Calculated properties

epsilon-Cu$_{3}$Sn in Pmmn | r2SCAN+rVV10, from the Fermi surface | average plasma frequency: 7.50 eV
V$_{3}$Ir$_{2}$Pt in P4/mmm | r2SCAN, from the Fermi surface | average plasma frequency: 5.09 eV
Ti$_{3}$S$_{4}$ in P$\bar{3}$m1 | r2SCAN, from the Fermi surface | average plasma frequency: 2.17 eV
MgGa3 in Pm-3m | r2SCAN, from the Fermi surface | average plasma frequency: 9.71 eV
Sr$_{14}$Ge$_{11}$N$_{6}$ in Pmmn | r2SCAN+rVV10, from the Fermi surface | average plasma frequency: 2.11 eV
cubic Laves phase PrNi$_{2}$ | r2SCAN, from the Fermi surface | average plasma frequency: 3.43 eV
CsK$_{4}$Ba in P$\bar{3}$m1 | r2SCAN, from the Fermi surface | average plasma frequency: 3.03 eV
ZrCoSn in P$\bar{6}$2m | r2SCAN, from the Fermi surface | average plasma frequency: 1.77 eV
Pt$_{2}$Ga$_{2}$Al in P$\bar{3}$m1 | r2SCAN, from the Fermi surface | average plasma frequency: 5.59 eV
Rb2LiHgF6 in #225 | r2SCAN, from the Fermi surface | average plasma frequency: 1.04 eV
NaY2S3 in P63/mmc | r2SCAN, from the Fermi surface | average plasma frequency: 3.25 eV
BaAu$_{2}$Ga$_{2}$ in I4/mmm | r2SCAN+rVV10, from the Fermi surface | average plasma frequency: 5.44 eV
sodium titanium disulfide in P6$_{3}$/mmc | r2SCAN, from the Fermi surface | average plasma frequency: 1.69 eV
Y$_{5}$AsTe$_{4}$ in I4/mmm | r2SCAN+rVV10, from the Fermi surface | average plasma frequency: 3.72 eV
1T-NbS2 in P-3m1 | r2SCAN, from the Fermi surface | average plasma frequency: 4.50 eV
TlIn$_{2}$S$_{4}$ in Fd$\bar{3}$m | r2SCAN, from the Fermi surface | average plasma frequency: 2.54 eV